Formula; Symmetry; Theory; Formation energy from the elements [eV/atom]
TiBaSb2; I4/mmm, #139; GGA-PBE; -0.63
TiNbSiGe; Pmmm, #47; GGA-PBEsol; -0.42
CrLi2Se2; P-4m2, #115; WC; -0.77
TaBiPb2O6; P4/mmm, #123; MACE-MPA-0 (machine-learned potential); -1.69